According to MS2, GaBAs2 in P-4m2 (+2% biaxial strain in the (001) plane) has a strain energy per atom of 9.605 meV/atom and a mean in-plane stress (negative in compression) of 4.287 GPa. At the PBEsol level, Mg3TiB8 in P6/mmm shows an E_form of -0.32 eV per atom.